DFT results

| Crystal | Symmetry | System | Method | Remark | Result |
|---|---|---|---|---|---|
| the intermediate in the aqueous cleavage of the Si-C bond of Si(CH2SiH3)2(OH)-CH2SiH3 (a cluster model of SiC or SiCO) by F⁻ | - | 3 further explicit waters, etchant at 1 mol/L, associative path; at this point: adduct | ωB97M-V/SMD//B3LYP-D4 | - | Wiberg bond index of the Si–C bond to the leaving group 0.78; central Si atomic charge (IAO) 1.56 e; net atomic charge of the leaving C from IAO population analysis -1.07 e; new-bond Si–F Wiberg index 0.41 |
| bare Ru(0001) surface | - | reaction Hf(OtBu)4 → C16H35HfO4* + H* (by C-H scission; Hf(OtBu)4 = tetrakis(tert-butoxo)hafnium) at a full inhibitor layer of pyridine (bound by pyridine → pyridine*; 2.5 per nm²), lateral cell area 1.57 nm², under 10 Pa of gas | transition-state theory on optB88-vdW//r2SCAN+rVV10 | not checked against measurements; assumes that the H is carried off; the inhibitors move aside, over an unknown barrier; with estimated vibrations | log10 of the net turnover frequency in s⁻¹ at 150 °C, neglecting competing reactions -13.1; log10 of the net turnover frequency in s⁻¹ at 250 °C, neglecting competing reactions -11.7; log10 of the net turnover frequency in s⁻¹ at 350 °C, neglecting competing reactions -10.7 |
| beta-silicon nitride | No. 176 | substitutional germanium on the silicon site paired with a vacancy on the silicon sublattice, charge -1, spin 1/2, about C1 symmetry, nucleus: N with 2 Si at 1.69 Å, with the most spin | DD-PBE0 on HSE06 geometries | - | ¹⁴N isotropic hyperfine coupling constant 32.7 MHz; ¹⁴N anisotropic hyperfine constant b (A∥ = a + 2b) 36.9 MHz; ¹⁴N quadrupole coupling constant e²qQ/h 5.49 MHz; integrated spin magnetization in the atom's Voronoi volume 0.797 electrons |
| wurtzite GaN | P63mc | Cu on Ga's site, net spin 2 μB at charge 0 and 1 μB at charge -1 | HSE | the carrier changes its orbital on the way; such barriers missed their lab check, and real ones can be far lower | Marcus barrier for electron capture in charge state 0 1.85 eV; Marcus barrier for hole capture in charge state -1 0.19 eV |
| gaseous Nb(NtBu)(OH)3 | - | name: (tert-butylimido)trihydroxoniobium | ωB97M-V//ωB97X-D3(BJ) | - | energy of the relaxed cation relative to the cation at the neutral geometry -0.87 eV |
| fluorinated β-Ga2O3 (010) surface with an F coverage of 11.6 nm⁻² | - | ligand transfer F* + HCl → Cl* + HF, which hands Cl to a top Ga atom (originally bonded to 3 F and 2 O), 1.37 nm² supercell | r2SCAN+rVV10 | the surface is metastable, as it has a lower form | zero-point correction to the adsorption energy before reaction 0.07 eV; zero-point correction to ΔEr, non-interacting reactants to non-interacting products 0.05 eV |
| gaseous Bi(NMe2) | - | name: (dimethylamido)bismuth | r2SCAN-D4//ωB97X-D3(BJ) | not checked against measurements | anion VDE 1.01 eV |
| RuAl(110) slab, initially bare, with Br surface coverage of 4.0 atoms per square nanometre | - | removal of one surface atom as AlBr3(g), 1.00 nm² supercell | r2SCAN+rVV10 | not checked against measurements; an upper bound; r2SCAN+rVV10's magnetism here may be an artefact | energy required for removal at the least strongly held site found, any ligands being taken from the surface 5.72 eV |
| amorphous InGaZnO_x (In/Ga/Zn molar ratio 5/1/3) | - | In atom (bonded to 5 O; to 4 O without the defect; 2.55 Å from the defect) at interstitial H (charge -1; as a hydroxyl; nearest metals Zn at 2.4 Å, In at 2.6 Å, Zn at 2.6 Å, In at 2.7 Å and Zn at 2.9 Å) | r²SCAN | not checked against measurements; a learned potential made the glass; it may ionize in a larger cell; metals trap two of the electrons, and in HSE06 such forms are almost never as stable as charge +1; includes a lasting rearrangement of the glass; without the cell's charged background, about 0.2 eV higher per unit of positive charge; with the core hole its sign may differ | In 1s XPS binding energy shift (initial-state approximation) referenced to the mean of all In sites in the defect-free film -0.16 eV; initial-state indium 1s core-electron binding energy minus that of the same atom without the defect -0.47 eV |
| gas-phase reaction Nb(CH3O)5 → NbO(CH3O)4 + CH3 | - | - | a collision-limit estimate on PBE0-D3(BJ) with Lindemann falloff | not checked against measurements | common logarithm of an upper bound to k in s⁻¹ at 300 °C, N2 bath gas at 100 Pa -11.9 |
| Hf0.75Zr0.25O2 in the polar orthorhombic Pca2_1 phase | - | zero pressure, one Hf24Zr8O64 SQS | HSE | - | computed band-gap energy 5.8 eV |
| hydrogen-passivated Si0.5Ge0.5(100)-2×1 surface with a single H bonded to every dimer atom | - | etch step (*Si)SiF3 + HF(g) → *SiH + SiF4(g) (HF breaking the last Si-Si back bond; once the site has reacted with 2 HF), on the Si atom starting with three Si–F bonds (1.58, 1.59, 1.59 Å) and one Si–Si bond (2.33 Å), rupture of the 2.33 Å bond, 1.22 nm² per cell | RPBE//r2SCAN+rVV10 | r2SCAN+rVV10 missed its lab check on barriers; one random arrangement of the alloy | activation energy Ea with respect to the adsorbed reactant state 1.54 eV; transition state energy ETS referenced to the free reactants 1.52 eV |
| germanium | No. 227 | In substituting for Ge at an extrinsic stacking fault (ESF) on (111), defect charge -1, its bulk site taken as zero | HSE06 on r2SCAN geometries (VASP) | not checked against measurements | E_seg (cubic stacking, 1.2 Å from the fault midplane) 0.006 eV; site energy at 2.0 Å from the fault center (hexagonal stacking) -0.020 eV; site energy at 4.5 Å from the fault center (hexagonal stacking) -0.025 eV |
| a 6-atom Au cluster on Si(111), with one CH3 on each top Si atom | - | lowest form found, unreacted with the surface | r2SCAN+rVV10 | this method missed its lab check; may include a change of the surface itself | per-atom dissociation energy of the supported cluster into isolated adatoms 1.89 eV |
| bare Mo(110) | - | reaction MoO2Cl2 → MoO2Cl* + Cl* at a full inhibitor layer of methoxytrimethylsilane (bound by SiMe3(OMe) → SiC4H11O* + ½ H2; 2.6 per nm²), less one molecule per cell,, 1.54 nm² cell, gas at 10 Pa | transition-state theory on optB88-vdW//r2SCAN+rVV10 | not checked against measurements; the product can fall back, so it assumes a further step that takes 1 s; with estimated vibrations | log10 of the net turnover frequency in s⁻¹ at 250 °C, neglecting competing reactions -0.5; log10 of the net turnover frequency in s⁻¹ at 400 °C, neglecting competing reactions -0.4; log10 of the net turnover frequency in s⁻¹ at 550 °C, neglecting competing reactions -0.3 |
| Al(EtCp)I adsorbed on Al/Co-terminated CoAl(110) | - | - | rev-vdW-DF2 | this method missed its lab check | E_form using solid Al and CH4, HI and H2 gases as references 2.91 eV |